{"formula": "Σ5 (310)[001] symmetric tilt grain boundary in CsCl-type NiAl", "case": "elongated normal to the grain boundary at 0 K with transverse dimensions constrained, 112-site bicrystal of least width 5.7 Å, boundaries separated by 13 Å, 450 eV plane-wave cutoff, strain based on the clean bicrystal's length, positive values tensile", "xc": "PBEsol", "remark": "not fully relaxed", "normal stress (at 18% strain) [GPa]": 14.3, "normal stress (at 21% strain) [GPa]": 14.2, "normal stress (at 30% strain) [GPa]": 13.9}